According to r²SCAN, Ba$_3$HfZr$_2$O$_9$ (P$\bar{3}$m1) has a vibrational free energy (50 K) of 52 meV/atom, a vibrational free energy (100 K) of 49 meV/atom, a vibrational free energy (200 K) of 36 meV/atom, a vibrational free energy (298 K) of 13 meV/atom, a vibrational free energy (600 K) of -94 meV/atom and a vibrational free energy (1000 K) of -293 meV/atom.